- Ca2PtO4 (Pbam, No. 55), T = 300 K: r2SCAN median free path (heat carriers) 42 nm, median speed (heat carriers) 3.1 km/s, median lifetime (heat carriers) 13 ps
- Gd5As2O10I (C2/m, No. 12), T = 600 K: r2SCAN median free path (heat carriers) 4.7 nm, median speed (heat carriers) 2.3 km/s, median lifetime (heat carriers) 2.3 ps
- BaCu(PO4)F (P212121), at 300 K: r2SCAN median free path (heat carriers) 24 nm, median speed (heat carriers) 2.5 km/s, median lifetime (heat carriers) 8.1 ps
- ordered In0.5Al0.5Sb (I-42d, No. 122), T = 300 K: r²SCAN+rVV10 median free path (heat carriers) 670 nm, median speed (heat carriers) 2.1 km/s, median lifetime (heat carriers) 280 ps
- SnNbMoO6 (P42nm, No. 102), T = 300 K: r²SCAN+U median free path (heat carriers) 81 nm, median speed (heat carriers) 3.6 km/s, median lifetime (heat carriers) 19 ps
- SrMnSeO6 (P312), at 300 K: r²SCAN+U median free path (heat carriers) 30 nm, median speed (heat carriers) 3.1 km/s, median lifetime (heat carriers) 11 ps
- ReGaSi (P4/nmm), at 300 K: r2SCAN median free path (heat carriers) 31 nm, median speed (heat carriers) 2.8 km/s, median lifetime (heat carriers) 11 ps
- Sc3Al5O12 (Ia-3d, No. 230), T = 600 K: r2SCAN median free path (heat carriers) 17 nm, median speed (heat carriers) 4.9 km/s, median lifetime (heat carriers) 3.1 ps